Simulation summary

formula; space group; system; theory; minimum Er–Te interatomic distance in charge state 0 [Å]; Er dopant offset from the lattice site at q = 0 [Å]; minimum Er–Te interatomic distance in charge state -1 [Å]; Er dopant offset from the lattice site at q = -1 [Å]
cubic ordered Mg0.75Cd0.25Te; P-43m, cubic; Er on the Cd site (ErCd), an ordered alloy; DD-RSH-CAM; 2.94; 0.47; 2.95; 0.49